Calculated properties

r²SCAN run on Sc4Pd2Cu3 intermetallic in C2/m finished: volume-specific absorption cross-section σ_abs/V of a small sphere in H₂O (400–700 nm) = 22 μm²/μm³, volume-specific absorption cross-section σ_abs/V of a small sphere in H₂O (700–1350 nm) = 7.2 μm²/μm³
r²SCAN run on ScTi2InC (scandium titanium indium carbide) in P4/mmm finished: volume-specific absorption cross-section σ_abs/V of a small sphere in H₂O (400–700 nm) = 11 μm²/μm³, volume-specific absorption cross-section σ_abs/V of a small sphere in H₂O (700–1350 nm) = 4.0 μm²/μm³
r²SCAN run on Ti6TaIn intermetallic in R-3m finished: volume-specific absorption cross-section σ_abs/V of a small sphere in H₂O (400–700 nm) = 13 μm²/μm³, volume-specific absorption cross-section σ_abs/V of a small sphere in H₂O (700–1350 nm) = 5.2 μm²/μm³
r²SCAN run on La3Cu4P4 (lanthanum copper phosphide) in Immm finished: volume-specific absorption cross-section σ_abs/V of a small sphere in H₂O (400–700 nm) = 14 μm²/μm³, volume-specific absorption cross-section σ_abs/V of a small sphere in H₂O (700–1350 nm) = 6.7 μm²/μm³
r²SCAN run on La3Zn2Al7 intermetallic in R-3m finished: volume-specific absorption cross-section σ_abs/V of a small sphere in H₂O (400–700 nm) = 11 μm²/μm³, volume-specific absorption cross-section σ_abs/V of a small sphere in H₂O (700–1350 nm) = 3.3 μm²/μm³
r²SCAN run on La3RhPd2In2Sn in Amm2 finished: volume-specific absorption cross-section σ_abs/V of a small sphere in H₂O (400–700 nm) = 17 μm²/μm³, volume-specific absorption cross-section σ_abs/V of a small sphere in H₂O (700–1350 nm) = 6.3 μm²/μm³
r²SCAN run on SrCa3Ag4 in P4/mmm finished: volume-specific absorption cross-section σ_abs/V of a small sphere in H₂O (400–700 nm) = 42 μm²/μm³, volume-specific absorption cross-section σ_abs/V of a small sphere in H₂O (700–1350 nm) = 9.8 μm²/μm³
r²SCAN run on Y2HfCo in Pnma finished: volume-specific absorption cross-section σ_abs/V of a small sphere in H₂O (400–700 nm) = 15 μm²/μm³, volume-specific absorption cross-section σ_abs/V of a small sphere in H₂O (700–1350 nm) = 5.1 μm²/μm³
r²SCAN run on PrCdGa intermetallic in P-62m finished: volume-specific absorption cross-section σ_abs/V of a small sphere in H₂O (400–700 nm) = 12 μm²/μm³, volume-specific absorption cross-section σ_abs/V of a small sphere in H₂O (700–1350 nm) = 3.8 μm²/μm³
r²SCAN run on Ca4GeSb in P4/mmm finished: volume-specific absorption cross-section σ_abs/V of a small sphere in H₂O (400–700 nm) = 8.6 μm²/μm³, volume-specific absorption cross-section σ_abs/V of a small sphere in H₂O (700–1350 nm) = 2.7 μm²/μm³
r²SCAN run on Sc4Cu2AuZn intermetallic in R-3m finished: volume-specific absorption cross-section σ_abs/V of a small sphere in H₂O (400–700 nm) = 23 μm²/μm³, volume-specific absorption cross-section σ_abs/V of a small sphere in H₂O (700–1350 nm) = 9.7 μm²/μm³
r²SCAN run on BaMg4Ge2 (barium magnesium germanide) in P4_2/mnm finished: volume-specific absorption cross-section σ_abs/V of a small sphere in H₂O (400–700 nm) = 14 μm²/μm³, volume-specific absorption cross-section σ_abs/V of a small sphere in H₂O (700–1350 nm) = 4.4 μm²/μm³
r²SCAN run on Pd2NiAl in Fm-3m finished: volume-specific absorption cross-section σ_abs/V of a small sphere in H₂O (400–700 nm) = 17 μm²/μm³, volume-specific absorption cross-section σ_abs/V of a small sphere in H₂O (700–1350 nm) = 7.3 μm²/μm³
r²SCAN run on Ti4ON3 in Pm-3m finished: volume-specific absorption cross-section σ_abs/V of a small sphere in H₂O (400–700 nm) = 55 μm²/μm³, volume-specific absorption cross-section σ_abs/V of a small sphere in H₂O (700–1350 nm) = 1.5 μm²/μm³
r²SCAN run on UCoGa5 in P4/mmm finished: volume-specific absorption cross-section σ_abs/V of a small sphere in H₂O (400–700 nm) = 11 μm²/μm³, volume-specific absorption cross-section σ_abs/V of a small sphere in H₂O (700–1350 nm) = 3.9 μm²/μm³
r²SCAN+rVV10 run on Ag2SnSe3 (silver tin selenide) in Imm2 finished: volume-specific absorption cross-section σ_abs/V of a small sphere in H₂O (400–700 nm) = 8.2 μm²/μm³, volume-specific absorption cross-section σ_abs/V of a small sphere in H₂O (700–1350 nm) = 4.3 μm²/μm³
r²SCAN run on Ca2RhZn3Ge4 in P-4m2 finished: volume-specific absorption cross-section σ_abs/V of a small sphere in H₂O (400–700 nm) = 18 μm²/μm³, volume-specific absorption cross-section σ_abs/V of a small sphere in H₂O (700–1350 nm) = 5.4 μm²/μm³
r²SCAN run on Mg8Ir2Cu intermetallic in C2/m finished: volume-specific absorption cross-section σ_abs/V of a small sphere in H₂O (400–700 nm) = 17 μm²/μm³, volume-specific absorption cross-section σ_abs/V of a small sphere in H₂O (700–1350 nm) = 4.6 μm²/μm³
r²SCAN run on Ba3Cu2 intermetallic in P-3m1 finished: volume-specific absorption cross-section σ_abs/V of a small sphere in H₂O (400–700 nm) = 28 μm²/μm³, volume-specific absorption cross-section σ_abs/V of a small sphere in H₂O (700–1350 nm) = 9.8 μm²/μm³
r²SCAN run on BaAuSn4 intermetallic in Cmcm finished: volume-specific absorption cross-section σ_abs/V of a small sphere in H₂O (400–700 nm) = 13 μm²/μm³, volume-specific absorption cross-section σ_abs/V of a small sphere in H₂O (700–1350 nm) = 3.8 μm²/μm³
r²SCAN run on HfAg4Zn5 intermetallic in P4/mmm finished: volume-specific absorption cross-section σ_abs/V of a small sphere in H₂O (400–700 nm) = 23 μm²/μm³, volume-specific absorption cross-section σ_abs/V of a small sphere in H₂O (700–1350 nm) = 2.0 μm²/μm³
r²SCAN run on Ba2PdPtIn4 intermetallic in Amm2 finished: volume-specific absorption cross-section σ_abs/V of a small sphere in H₂O (400–700 nm) = 22 μm²/μm³, volume-specific absorption cross-section σ_abs/V of a small sphere in H₂O (700–1350 nm) = 6.6 μm²/μm³
r²SCAN+rVV10 run on BaSr2Ir intermetallic in Cmcm finished: volume-specific absorption cross-section σ_abs/V of a small sphere in H₂O (400–700 nm) = 24 μm²/μm³, volume-specific absorption cross-section σ_abs/V of a small sphere in H₂O (700–1350 nm) = 8.0 μm²/μm³
r²SCAN run on titanium (Ti) in P6/mmm finished: volume-specific absorption cross-section σ_abs/V of a small sphere in H₂O (400–700 nm) = 11 μm²/μm³, volume-specific absorption cross-section σ_abs/V of a small sphere in H₂O (700–1350 nm) = 4.0 μm²/μm³